Formula  Symmetry  Method  Remark  E_f [eV per atom]
SnBiAs3S7  Cm  DFT (LDA)  doubtful: it includes the strain energy of another functional's geometry  -0.33